rev-vdW-DF2//r2SCAN+rVV10 run on Hf(MeCp)2Me(OMe) adsorbed on Si0.5Ge0.5(100)-(2×1), with one H on each dimer atom, adsorbed without dissociation, 0.41/nm² (remark: not checked against measurements; one random arrangement of the alloy) finished: adsorption energy, negative when adsorption is favourable = -0.59 eV
RPBE-D3//r2SCAN+rVV10 run on Hf(NEtMe)4 adsorbed on Si(100)-(2×1), with one NH2 and one H on each dimer, and every NH2 on the same side of the row, adsorbed without dissociation, 0.42/nm² (remark: not checked against measurements) finished: adsorption energy, negative when adsorption is favourable = -0.84 eV
RPA@PBEsol//r2SCAN+rVV10 run on HCl on hydroxylated monoclinic HfO2(001) with 7.6 bridging OH per nm², adsorbed without dissociation, 0.95/nm² (remark: not checked against measurements; at best metastable, as a reacted form is lower in r2SCAN+rVV10) finished: adsorption energy, negative when adsorption is favourable = -0.18 eV
r2SCAN+rVV10 run on HCl on the (101) surface of α-cristobalite SiO2 carrying 4.9 Si–CH3 groups per nm², adsorbed without dissociation, 0.61/nm² (remark: not checked against measurements) finished: adsorption energy, negative when adsorption is favourable = -0.33 eV
r2SCAN+rVV10 run on SiH2(NEt2)2 adsorbed on bare α-Al2O3(0001), coverage 0.73 per nm², intact (remark: not checked against measurements; partly dissociated, with a bond stretched by over 18%) finished: adsorption energy, negative when adsorption is favourable = -3.35 eV
rev-vdW-DF2 run on SiMe3(OMe) adsorbed on bare CoSi2(111), ending in a Si-Co-Si trilayer, adsorbed without dissociation, 0.91/nm² (remark: not checked against measurements) finished: adsorption energy, negative when adsorption is favourable = -0.60 eV
r2SCAN+rVV10 run on acetylacetone (enol) adsorbed on fluorinated anatase TiO2(101), with 5.2 terminal F and 5.2 bridging F per nm², adsorbed without dissociation, 0.86/nm² (remark: not checked against measurements; a bond of the surface opens) finished: adsorption energy, negative when adsorption is favourable = -0.79 eV
r2SCAN+rVV10 run on adsorbed AlCl3 on an unsupported WS2 monolayer, adsorbed without dissociation, 0.72/nm² (remark: not checked against measurements; counts from the monomer, though the vapour can be largely dimers) finished: adsorption energy, negative when adsorption is favourable = -0.72 eV
optB88-vdW//rev-vdW-DF2 run on SiI2 adsorbed on Mo(111) (remark: the same calculation in rev-vdW-DF2 missed its lab check) finished: surface binding energy of the adsorbate, Eb (negative if bound) = -4.07 eV, reaction energy to form it from the gases HI, SiH4 and H2 = -4.20 eV
RPA@PBEsol//r2SCAN+rVV10 run on β-Si3N4(10-10) surface bearing 4.5 NH2 and 4.5 NH per nm², with adsorbed SiCl4, adsorbed without dissociation, 0.76/nm² (remark: not checked against measurements) finished: adsorption energy, negative when adsorption is favourable = -0.62 eV
optB88-vdW//rev-vdW-DF2 run on NH3 adsorbed on the (0001) face of ruthenium already covered with 1.3 cyclopentadienyl ligands per square nanometer, A = 1.59 nm² (remark: the same calculation in rev-vdW-DF2 missed its lab check on clean surfaces) finished: surface binding energy of the adsorbate, Eb (negative if bound) = -1.01 eV
RPBE run on OH on an otherwise clean Ir(111) surface, adsorbed without dissociation, 0.98/nm² (remark: the same calculation in r2SCAN+rVV10 missed its lab check) finished: adsorption energy, negative when adsorption is favourable = -2.23 eV
RPA@PBEsol//r2SCAN+rVV10 run on SiH4 adsorbed on bare monoclinic ZrO2(-111), coverage 0.75 per nm², intact (remark: not checked against measurements; at best metastable, as a reacted form is lower in r2SCAN+rVV10) finished: adsorption energy, negative when adsorption is favourable = -0.44 eV
rev-vdW-DF2//r2SCAN+rVV10 run on RuCp2 adsorbed on Ge(100)-(2×1), with one Cl on each dimer atom, adsorbed without dissociation, 0.78/nm² (remark: not checked against measurements; the gap nearly closes, so it's sensitive to the cell and method) finished: adsorption energy, negative when adsorption is favourable = -0.51 eV
RPBE//rev-vdW-DF2 run on HMe-amd adsorbed on Ni/Si-terminated NiSi(111), HMe-amd: N,N'-dimethylacetamidine (remark: the same calculation in rev-vdW-DF2 missed its lab check) finished: surface binding energy of the adsorbate, Eb (negative if bound) = -0.95 eV, reaction energy to form it from the gases CH4, NH3 and H2 = 4.37 eV
HSE06-D3//r2SCAN+rVV10 run on SiH4 adsorbed on H-terminated 4H-SiC(0001), with one H on each top Si atom, adsorbed without dissociation, 1.02/nm² (remark: not checked against measurements) finished: adsorption energy, negative when adsorption is favourable = -0.21 eV
r2SCAN+rVV10 run on CHF3 on a distorted clean cubic TaN(100) surface, adsorbed without dissociation, 0.65/nm² (remark: this method missed its lab check; the thin slab distorts; the surface is metastable, as it has a lower form) finished: adsorption energy, negative when adsorption is favourable = -0.45 eV
optB88-vdW//rev-vdW-DF2 run on HCHO on Si-terminated TaSi2(10-12) (remark: the same calculation in rev-vdW-DF2 missed its lab check; the surface itself rearranges) finished: surface binding energy of the adsorbate, Eb (negative if bound) = -2.04 eV, reaction energy to form it from the gases CH4, H2O and H2 = 0.22 eV
r2SCAN+rVV10//rev-vdW-DF2 run on HCl* on W(110) (remark: the same calculation in rev-vdW-DF2 missed its lab check) finished: surface binding energy of the adsorbate, Eb (negative if bound) = -0.43 eV
r2SCAN+rVV10//rev-vdW-DF2 run on H2 on Si-terminated tetragonal MoSi2(112) with 16.9 preadsorbed F atoms per nm², A = 1.24 nm² (remark: the same calculation in rev-vdW-DF2 missed its lab check on clean surfaces; the surface itself rearranges; may include a further rebuilding of the surface) finished: surface binding energy of the adsorbate, Eb (negative if bound) = -0.08 eV, change in adsorption energy relative to the clean surface (positive = weaker binding) = -0.02 eV
r2SCAN+rVV10//rev-vdW-DF2 run on NH3 on the (111) surface of rhodium precovered with 2.0 CH2CHCH2 species per nm², A = 1.01 nm² (remark: the same calculation in rev-vdW-DF2 missed its lab check on clean surfaces; the slab's lower magnetic state isn't used) finished: surface binding energy of the adsorbate, Eb (negative if bound) = -1.02 eV, change in adsorption energy relative to the clean surface (positive = weaker binding) = 0.24 eV
rev-vdW-DF2 run on N/Ti-terminated TiN(100) with adsorbed CH3NH2 (remark: this method missed its lab check) finished: surface binding energy of the adsorbate, Eb (negative if bound) = -1.02 eV, reaction energy to form it from the gases CH4, NH3 and H2 = 0.02 eV